## W64Ta36 metallic glass (at.%)
r2SCAN results
remark: a learned potential made the glass; some cells are partly ordered; this method failed its lab check
total thermal conductivity κ_tot at 100 K: 2.24 W/mK
total thermal conductivity κ_tot at 150 K: 3.17 W/mK
total thermal conductivity κ_tot at 200 K: 4.05 W/mK
total thermal conductivity κ_tot at 250 K: 4.92 W/mK
total thermal conductivity κ_tot at 400 K: 7.53 W/mK
total thermal conductivity κ_tot at 500 K: 9.30 W/mK

## Ni52Hf35Al13 metallic glass (at.%)
r2SCAN results
remark: a learned potential made the glass; some cells are partly ordered; this method failed its lab check
total thermal conductivity κ_tot at 600 K: 8.72 W/mK

## a-Zr80N20
r2SCAN results
remark: a learned potential made the glass; this method failed its lab check
total thermal conductivity κ_tot at 600 K: 8.34 W/mK

## Ca70Zr30 metallic glass
r2SCAN results
remark: a learned potential made the glass; the alloy has partly unmixed; this method failed its lab check
total thermal conductivity κ_tot at 600 K: 12.5 W/mK

## amorphous Cu50Hf50
r2SCAN results
remark: a learned potential made the glass; this method failed its lab check
total thermal conductivity κ_tot at 600 K: 8.59 W/mK

## Zr51Ca28Ti16P5 metallic glass (at.%)
r2SCAN results
remark: a learned potential made the glass; the alloy has partly unmixed; this method failed its lab check
total thermal conductivity κ_tot at 600 K: 7.76 W/mK